Computed values

DFT (PBEsol) gives the (010) surface of IrPtSi2 (space group P21/m) (5.3 Å film) an average nearest-neighbor distance ⟨d_NN⟩ of 2.353 angstrom, a separation of the film's two opposite outermost atomic planes of 3.423 angstrom and a closest atom–atom distance of 2.317 angstrom.
DFT (PBEsol) predicts that an atomically thin sheet of SnGe3C4 has an average nearest-neighbor distance ⟨d_NN⟩ of 1.892 angstrom, an out-of-plane distance between the outermost atoms of 0.000 angstrom, an a of 6.633 angstrom, an average nearest-neighbor distance around Ge (CN = 3) of 1.884 angstrom and an average nearest-neighbor distance around Sn (CN = 3) of 2.011 angstrom.
DFT (PBEsol) gives the (0001) surface plane of hcp cobalt (space group P6_3/mmc) (9.9 Å thick film) an average nearest-neighbor distance ⟨d_NN⟩ of 2.404 angstrom, a separation of the film's two opposite outermost atomic planes of 7.848 angstrom and a closest atom–atom distance of 2.393 angstrom.
DFT (PBEsol) gives the (110) surface plane of ReTe2 (rhenium ditelluride) (space group Pa-3) (4.6 Å thick film) an average nearest-neighbor distance ⟨d_NN⟩ of 2.608 angstrom, a separation of the film's two opposite outermost atomic planes of 4.024 angstrom and a closest atom–atom distance of 2.563 angstrom.
DFT (r2SCAN) gives the (010) surface plane of NbVO5 (space group Cm) (7.4 Å thick film) an average nearest-neighbor distance ⟨d_NN⟩ of 1.734 angstrom, a separation of the film's two opposite outermost atomic planes of 6.343 angstrom and a closest atom–atom distance of 1.609 angstrom.
DFT (PBEsol) predicts that the (010) surface plane of TiTa (space group Cmmm) (13.7 Å thick film) has an average nearest-neighbor distance ⟨d_NN⟩ of 2.732 angstrom, a separation of the film's two opposite outermost atomic planes of 11.36 angstrom and a closest atom–atom distance of 2.693 angstrom.
DFT (PBE) predicts that the (001) surface plane of Rh (rhodium) (11.5 Å thick film) has an average nearest-neighbor distance ⟨d_NN⟩ of 2.669 angstrom, a separation of the film's two opposite outermost atomic planes of 9.420 angstrom and a closest atom–atom distance of 2.650 angstrom.
rev-vdW-DF2 gives an atomically thin sheet of orthorhombic germanium monosulfide (2 ML) an average nearest-neighbor distance ⟨d_NN⟩ of 2.436 angstrom, an out-of-plane distance between the outermost atoms of 7.880 angstrom and an average interlayer distance d of 5.253 angstrom.
DFT (LDA) gives the (110) surface plane of SnSi2 (space group I4_1/amd) (8.7 Å thick film) an average nearest-neighbor distance ⟨d_NN⟩ of 2.477 angstrom, a separation of the film's two opposite outermost atomic planes of 7.243 angstrom and a closest atom–atom distance of 2.361 angstrom.
DFT (PBEsol) gives the (001) surface plane of CoIr2 (space group C2/c) (10.8 Å thick film) an average nearest-neighbor distance ⟨d_NN⟩ of 2.576 angstrom, a separation of the film's two opposite outermost atomic planes of 8.581 angstrom and a closest atom–atom distance of 2.559 angstrom.
DFT (r2SCAN) predicts that the (11-20) surface plane of Nb2CSb MAX phase (space group P6_3/mmc) (6.6 Å thick film) has an average nearest-neighbor distance ⟨d_NN⟩ of 2.311 angstrom, a separation of the film's two opposite outermost atomic planes of 5.788 angstrom and a closest atom–atom distance of 2.119 angstrom.
DFT (PBEsol) gives the (100) surface of TaW2 (space group Fmmm) (4.8 Å film) (remark: doubtful: the cells may differ in a second way, such as a distortion that only some of them made, so their differences needn't come from the stated change) an average nearest-neighbor distance ⟨d_NN⟩ of 2.545 angstrom, a separation of the film's two opposite outermost atomic planes of 3.007 angstrom and a closest atom–atom distance of 2.497 angstrom.
rVV10 predicts that a sheet of Ge2SSe (space group Pmc21) (3 layers) has an average nearest-neighbor distance ⟨d_NN⟩ of 2.514 angstrom, an out-of-plane distance between the outermost atoms of 13.64 angstrom and an average interlayer distance d of 5.504 angstrom.
DFT (PBE) gives a thin (100)-oriented layer of Sn (tin) (roughly 12 Å in thickness, outermost Sn sites occupied by Sb) an average nearest-neighbor distance ⟨d_NN⟩ of 2.960 angstrom, an out-of-plane distance between the outermost atoms of 8.533 angstrom and a nearest-neighbour distance from a substitution site to the rest of the slab of 2.960 angstrom.
DFT (PBE) gives the (11-20) surface of CuPt-ordered InAlP2 (space group R3m) (10.1 Å film) an average nearest-neighbor distance ⟨d_NN⟩ of 2.409 angstrom, a separation of the film's two opposite outermost atomic planes of 8.793 angstrom and a closest atom–atom distance of 2.342 angstrom.
DFT (PBE) gives a thin (110)-oriented layer of GaSb (gallium antimonide) (roughly 11 Å in thickness, outermost Sb sites occupied by Bi) an average nearest-neighbor distance ⟨d_NN⟩ of 2.686 angstrom, an out-of-plane distance between the outermost atoms of 9.532 angstrom and a nearest-neighbour distance from a substitution site to the rest of the slab of 2.726 angstrom.
DFT (PBE) predicts that the (10-10) surface plane of MnBi (manganese bismuth) (space group P6_3/mmc) (14.9 Å thick film) has an average nearest-neighbor distance ⟨d_NN⟩ of 2.831 angstrom, a separation of the film's two opposite outermost atomic planes of 13.67 angstrom and a closest atom–atom distance of 2.755 angstrom.
DFT (PBE) gives the (0001) surface plane of hcp potassium (space group P6_3/mmc) (15.6 Å thick film) (remark: doubtful) an average nearest-neighbor distance ⟨d_NN⟩ of 4.673 angstrom and a closest atom–atom distance of 4.673 angstrom.
DFT (PBEsol) predicts that the (110) surface of Cd2ZnTe3 (space group Cmc21) (8.8 Å film) has an average nearest-neighbor distance ⟨d_NN⟩ of 2.657 angstrom, a separation of the film's two opposite outermost atomic planes of 8.247 angstrom and a closest atom–atom distance of 2.560 angstrom.
DFT (PBEsol) predicts that the (010) surface plane of NaCoF4 (space group Cmmm) (3.6 Å thick film) has an average nearest-neighbor distance ⟨d_NN⟩ of 1.965 angstrom, a separation of the film's two opposite outermost atomic planes of 2.446 angstrom and a closest atom–atom distance of 1.867 angstrom.
DFT (PBEsol) gives the (11-20) surface of CdHgZn3S5 (space group R3m) (7.8 Å film) an average nearest-neighbor distance ⟨d_NN⟩ of 2.335 angstrom, a separation of the film's two opposite outermost atomic planes of 6.861 angstrom and a closest atom–atom distance of 2.249 angstrom.
DFT (PBE) gives the (010) surface plane of SnGe4STe4 (space group Cm) (6.3 Å thick film) an average nearest-neighbor distance ⟨d_NN⟩ of 2.649 angstrom, a separation of the film's two opposite outermost atomic planes of 4.373 angstrom and a closest atom–atom distance of 2.232 angstrom.
DFT (LDA) predicts that the (110) surface of cubic K3Sb (space group Fm-3m) (17.4 Å film) has an average nearest-neighbor distance ⟨d_NN⟩ of 3.434 angstrom and a separation of the film's two opposite outermost atomic planes of 15.54 angstrom.
DFT (PBE) gives the (110) surface plane of GeAlAsSe (space group P4/mmm) (10.9 Å thick film) an average nearest-neighbor distance ⟨d_NN⟩ of 2.594 angstrom, a separation of the film's two opposite outermost atomic planes of 8.389 angstrom and a closest atom–atom distance of 2.554 angstrom.
DFT (PBE) gives the (010) surface plane of InGa2As3 (space group Imm2) (6.2 Å thick film) an average nearest-neighbor distance ⟨d_NN⟩ of 2.513 angstrom, a separation of the film's two opposite outermost atomic planes of 4.810 angstrom and a closest atom–atom distance of 2.482 angstrom.
DFT (r2SCAN) gives the (010) surface plane of Ta2MoCN2 (space group Amm2) (9.1 Å thick film) an average nearest-neighbor distance ⟨d_NN⟩ of 2.031 angstrom, a separation of the film's two opposite outermost atomic planes of 8.090 angstrom and a closest atom–atom distance of 1.992 angstrom.
DFT (PBE) gives the (001) surface plane of W2MoSi6 (space group C222) (6.6 Å thick film) an average nearest-neighbor distance ⟨d_NN⟩ of 2.536 angstrom, a separation of the film's two opposite outermost atomic planes of 4.545 angstrom and a closest atom–atom distance of 2.454 angstrom.
DFT (PBEsol) gives a (100) film of YPO4 (about 10 Å thick, with S for the outermost O) an average nearest-neighbor distance ⟨d_NN⟩ of 1.725 angstrom, an out-of-plane distance between the outermost atoms of 10.47 angstrom and a nearest-neighbour distance from a substitution site to the rest of the slab of 1.978 angstrom.
DFT (PBE) predicts that the (100) surface plane of tetragonal strontium titanate (space group I4/mcm) (11.1 Å thick film) has an average nearest-neighbor distance ⟨d_NN⟩ of 2.001 angstrom, a separation of the film's two opposite outermost atomic planes of 10.40 angstrom and a closest atom–atom distance of 1.766 angstrom.
DFT (PBE) gives the (10-10) surface plane of MoC (molybdenum monocarbide) (space group P6_3/mmc) (10.1 Å thick film) an average nearest-neighbor distance ⟨d_NN⟩ of 2.148 angstrom, a separation of the film's two opposite outermost atomic planes of 8.689 angstrom and a closest atom–atom distance of 2.086 angstrom.
DFT (PBEsol) gives the (11-20) surface of FeCoNi (space group P3m1) (6.1 Å film) an average nearest-neighbor distance ⟨d_NN⟩ of 2.365 angstrom, a separation of the film's two opposite outermost atomic planes of 4.929 angstrom and a closest atom–atom distance of 2.308 angstrom.
DFT (PBEsol) predicts that the (110) surface of C54 TiSi2 (space group Fddd) (8.2 Å film) has an average nearest-neighbor distance ⟨d_NN⟩ of 2.496 angstrom, a separation of the film's two opposite outermost atomic planes of 7.042 angstrom and a closest atom–atom distance of 2.475 angstrom.